Calculated properties

When Si$_5$C$_3$SnGe in Cm, No. 8 is calculated with SCAN (remark: doubtful: it includes the strain energy of another functional's geometry), the E$_{mix}$ (ref. Si$_5$C$_3$Ge$_2$ and Si$_5$C$_3$Sn$_2$, both Cm) is 23.84 meV/atom.